Computed values

Calculations on tetragonal HfIn₂ (#123) with HSE yield a density of states within about 0.4 eV of the Fermi level of 0.576 states/eV per atom.
With r²SCAN, we obtain for Mg substituting for In in Ti2In (Cmcm) (1 in 12) a density of states within about 0.4 eV of the Fermi level of 1.014 states/eV per atom.
With LDA, we obtain for a Ti substitutional on Sc (Ti(Sc)) in cubic ScZr₃O (#221) (1 out of 8) a density of states within about 0.4 eV of the Fermi level of 0.977 states/eV per atom.
With r²SCAN, we obtain for a Ni substitutional on Cu (Ni(Cu)) in monoclinic La₃Cu₂Al₃ (#11) (1 out of 8) a density of states within about 0.4 eV of the Fermi level of 0.701 states/eV per atom.
With BEEF-vdW, we obtain for tetragonal TaFe₄Al₃ (#123) a density of states within about 0.4 eV of the Fermi level of 0.757 states/eV per atom, a spin polarisation near the Fermi level of -45.90 % and a largest spin moment on one atom of 0.984 μB.
With GGA-PBEsol, we obtain for a Ga substitutional on W (Ga(W)) in a sheet of WSeTe (6.25% Ga substitution) a density of states within about 0.4 eV of the Fermi level of 0.261 states/eV per atom.
Calculations on a neutral Ti vacancy (Vac(Ti)) in rhombohedral Ti₂V₁₁ (#166) (periodic cell with 52 atoms) with HSEsol yield a density of states within about 0.4 eV of the Fermi level of 0.854 states/eV per atom.
Calculations on a Hf substitutional on Pd (Hf(Pd)) in B20 PdAl (1 out of 16) with HISS yield a density of states within about 0.4 eV of the Fermi level of 0.172 states/eV per atom.